Simulation summary

When cubic CaZrF6 in Fm-3m is calculated with r²SCAN, the high-frequency dielectric constant is 1.90, the lowest optical phonon frequency at Γ is 18 cm-1 and the highest Γ-point phonon frequency including LO–TO splitting is 629 cm-1.

We ran r²SCAN on Cs₂GeF₆ in P-3m1 and found that its high-frequency dielectric constant is 2.18, its lowest optical phonon frequency at Γ is 56 cm-1 and its highest Γ-point phonon frequency including LO–TO splitting is 622 cm-1.

We ran r²SCAN on Ba₂BiBr in R-3m and found that its high-frequency dielectric constant is 6.66.

When Tl₂HgGeSe₄ in I-42m is calculated with r²SCAN, the high-frequency dielectric constant is 9.19.

When delta-K₃AlF₆ is calculated with r²SCAN, the high-frequency dielectric constant is 1.91, the lowest optical phonon frequency at Γ is -83 cm-1 and the highest Γ-point phonon frequency including LO–TO splitting is 668 cm-1.

We ran r²SCAN on NaLiCdSe₂ in P3m1 and found that its high-frequency dielectric constant is 5.08, its lowest optical phonon frequency at Γ is 64 cm-1 and its highest Γ-point phonon frequency including LO–TO splitting is 358 cm-1.

We ran PBEsol on Rb₂SiF₆ in P-3m1 and found that its high-frequency dielectric constant is 2.08, its lowest optical phonon frequency at Γ is 63 cm-1 and its highest Γ-point phonon frequency including LO–TO splitting is 775 cm-1.

We ran r²SCAN on Tl₂BeSiTe₄ in I-42m and found that its high-frequency dielectric constant is 10.97.

We ran r²SCAN on K₂ZrF₆ in C2/c and found that its high-frequency dielectric constant is 2.27.

When Rb₂PbF₆ in P-3m1 is calculated with r²SCAN, the high-frequency dielectric constant is 2.25, the lowest optical phonon frequency at Γ is 41 cm-1 and the highest Γ-point phonon frequency including LO–TO splitting is 518 cm-1.

When K₃BiF₆ in Fm-3m is calculated with r²SCAN, the high-frequency dielectric constant is 2.06, the lowest optical phonon frequency at Γ is -111 cm-1 and the highest Γ-point phonon frequency including LO–TO splitting is 490 cm-1.

When Cs₂HfF₆ in P-3m1 is calculated with r²SCAN, the high-frequency dielectric constant is 2.28.